First-principles data

HfCu<sub>2</sub>Zn<sub>3</sub> (space group P6/mmm) by r²SCAN => main component V<sub>zz</sub> of the EFG tensor at Hf 13.6 ×10²¹ V/m², (V<sub>xx</sub> − V<sub>yy</sub>)/V<sub>zz</sub> at the Hf site 0.00, magnitude of the Hf quadrupole coupling constant 1110 MHz, highest-frequency Hf NQR line 238 MHz, main component V<sub>zz</sub> of the EFG tensor at Cu -2.89 ×10²¹ V/m², (V<sub>xx</sub> − V<sub>yy</sub>)/V<sub>zz</sub> at the Cu site 0.00
Y<sub>2</sub>Rh<sub>4</sub>In<sub>3</sub> (space group Cmce) by r²SCAN => main component V<sub>zz</sub> of the EFG tensor at Y 6.90 ×10²¹ V/m², (V<sub>xx</sub> − V<sub>yy</sub>)/V<sub>zz</sub> at the Y site 0.01
SrAc<sub>2</sub>PtO<sub>6</sub> (space group P2<sub>1</sub>/c) by r²SCAN => main component V<sub>zz</sub> of the EFG tensor at Sr -1.93 ×10²¹ V/m², (V<sub>xx</sub> − V<sub>yy</sub>)/V<sub>zz</sub> at the Sr site 0.76, magnitude of the Sr quadrupole coupling constant 14.2 MHz, highest-frequency Sr NQR line 2.25 MHz, main component V<sub>zz</sub> of the EFG tensor at Ac -27.3 ×10²¹ V/m², (V<sub>xx</sub> − V<sub>yy</sub>)/V<sub>zz</sub> at the Ac site 0.28
K<sub>2</sub>BaI<sub>4</sub> (space group C2/m) by r2SCAN+rVV10 => main component V<sub>zz</sub> of the EFG tensor at K 0.56 ×10²¹ V/m², (V<sub>xx</sub> − V<sub>yy</sub>)/V<sub>zz</sub> at the K site 0.77, magnitude of the K quadrupole coupling constant 0.811 MHz, highest-frequency K NQR line 0.444 MHz, main component V<sub>zz</sub> of the EFG tensor at Ba -5.58 ×10²¹ V/m², (V<sub>xx</sub> − V<sub>yy</sub>)/V<sub>zz</sub> at the Ba site 0.58
YCr4Fe8 (space group I4/mmm) by r²SCAN => main component V<sub>zz</sub> of the EFG tensor at Y -1.39 ×10²¹ V/m², (V<sub>xx</sub> − V<sub>yy</sub>)/V<sub>zz</sub> at the Y site 0.00, main component V<sub>zz</sub> of the EFG tensor at Cr -1.90 ×10²¹ V/m², (V<sub>xx</sub> − V<sub>yy</sub>)/V<sub>zz</sub> at the Cr site 0.22, magnitude of the Cr quadrupole coupling constant 6.89 MHz, highest-frequency Cr NQR line 3.47 MHz
Nb3MoMn2 (space group P4/mmm) by r²SCAN => main component V<sub>zz</sub> of the EFG tensor at Mo 4.46 ×10²¹ V/m², (V<sub>xx</sub> − V<sub>yy</sub>)/V<sub>zz</sub> at the Mo site 0.00, magnitude of the Mo quadrupole coupling constant 2.37 MHz, highest-frequency Mo NQR line 0.712 MHz, main component V<sub>zz</sub> of the EFG tensor at Mn -1.23 ×10²¹ V/m², (V<sub>xx</sub> − V<sub>yy</sub>)/V<sub>zz</sub> at the Mn site 0.00
PuPd<sub>2</sub>Si<sub>2</sub> (space group I4/mmm) by r²SCAN => main component V<sub>zz</sub> of the EFG tensor at Pd -0.37 ×10²¹ V/m², (V<sub>xx</sub> − V<sub>yy</sub>)/V<sub>zz</sub> at the Pd site 0.83, magnitude of the Pd quadrupole coupling constant 5.91 MHz, highest-frequency Pd NQR line 1.61 MHz, main component V<sub>zz</sub> of the EFG tensor at Si 1.23 ×10²¹ V/m², (V<sub>xx</sub> − V<sub>yy</sub>)/V<sub>zz</sub> at the Si site 0.44
Ca<sub>2</sub>Cu<sub>5</sub>Si<sub>3</sub> (space group Ibam) by r²SCAN => main component V<sub>zz</sub> of the EFG tensor at Ca 1.08 ×10²¹ V/m², (V<sub>xx</sub> − V<sub>yy</sub>)/V<sub>zz</sub> at the Ca site 0.41, magnitude of the Ca quadrupole coupling constant 1.07 MHz, highest-frequency Ca NQR line 0.225 MHz
Y<sub>3</sub>Pd<sub>2</sub>Zn<sub>3</sub> (space group P-62m) by r²SCAN => main component V<sub>zz</sub> of the EFG tensor at Y 5.39 ×10²¹ V/m², (V<sub>xx</sub> − V<sub>yy</sub>)/V<sub>zz</sub> at the Y site 0.51, main component V<sub>zz</sub> of the EFG tensor at Pd 13.7 ×10²¹ V/m², (V<sub>xx</sub> − V<sub>yy</sub>)/V<sub>zz</sub> at the Pd site 0.00, magnitude of the Pd quadrupole coupling constant 218 MHz, highest-frequency Pd NQR line 65.5 MHz
CaMoSiO<sub>5</sub> (space group C2/c) by r2SCAN+U => main component V<sub>zz</sub> of the EFG tensor at Ca 5.61 ×10²¹ V/m², (V<sub>xx</sub> − V<sub>yy</sub>)/V<sub>zz</sub> at the Ca site 0.43, magnitude of the Ca quadrupole coupling constant 5.53 MHz, highest-frequency Ca NQR line 1.16 MHz, main component V<sub>zz</sub> of the EFG tensor at Mo 12.7 ×10²¹ V/m², (V<sub>xx</sub> − V<sub>yy</sub>)/V<sub>zz</sub> at the Mo site 0.56
Pt(HF<sub>2</sub>)F<sub>4</sub> (space group C2/m) by r2SCAN+rVV10 => main component V<sub>zz</sub> of the EFG tensor at H 0.90 ×10²¹ V/m², (V<sub>xx</sub> − V<sub>yy</sub>)/V<sub>zz</sub> at the H site 0.44, magnitude of the H quadrupole coupling constant 0.062 MHz, highest-frequency H NQR line 0.053 MHz
KTeO<sub>2</sub>Br (space group P2<sub>1</sub>/m) by r²SCAN => main component V<sub>zz</sub> of the EFG tensor at Br 9.58 ×10²¹ V/m², (V<sub>xx</sub> − V<sub>yy</sub>)/V<sub>zz</sub> at the Br site 0.01, magnitude of the Br quadrupole coupling constant 71.5 MHz, highest-frequency Br NQR line 35.8 MHz
RbAgPuCl<sub>5</sub> (space group C2/c) by r2SCAN+U => main component V<sub>zz</sub> of the EFG tensor at Rb 4.08 ×10²¹ V/m², (V<sub>xx</sub> − V<sub>yy</sub>)/V<sub>zz</sub> at the Rb site 0.46, magnitude of the Rb quadrupole coupling constant 13.2 MHz, highest-frequency Rb NQR line 6.82 MHz, main component V<sub>zz</sub> of the EFG tensor at Ag 3.24 ×10²¹ V/m², (V<sub>xx</sub> − V<sub>yy</sub>)/V<sub>zz</sub> at the Ag site 0.89
C<sub>16</sub>H<sub>15</sub>F<sub>3</sub>N<sub>2</sub>S (space group P-1) by r2SCAN+rVV10 => main component V<sub>zz</sub> of the EFG tensor at S 21.1 ×10²¹ V/m², (V<sub>xx</sub> − V<sub>yy</sub>)/V<sub>zz</sub> at the S site 0.60, magnitude of the S quadrupole coupling constant 35.3 MHz, highest-frequency S NQR line 18.7 MHz
BaSrMgPd (space group R3m) by r2SCAN+rVV10 => main component V<sub>zz</sub> of the EFG tensor at Ba -3.47 ×10²¹ V/m², (V<sub>xx</sub> − V<sub>yy</sub>)/V<sub>zz</sub> at the Ba site 0.00, magnitude of the Ba quadrupole coupling constant 19.8 MHz, highest-frequency Ba NQR line 9.89 MHz, main component V<sub>zz</sub> of the EFG tensor at Sr 0.51 ×10²¹ V/m², (V<sub>xx</sub> − V<sub>yy</sub>)/V<sub>zz</sub> at the Sr site 0.00
Ac1 Bi1 K2 S4 (space group P2/m) by r2SCAN+rVV10 => main component V<sub>zz</sub> of the EFG tensor at Bi -2.65 ×10²¹ V/m², (V<sub>xx</sub> − V<sub>yy</sub>)/V<sub>zz</sub> at the Bi site 0.89, magnitude of the Bi quadrupole coupling constant 27.1 MHz, highest-frequency Bi NQR line 4.21 MHz, main component V<sub>zz</sub> of the EFG tensor at Ac 14.5 ×10²¹ V/m², (V<sub>xx</sub> − V<sub>yy</sub>)/V<sub>zz</sub> at the Ac site 0.44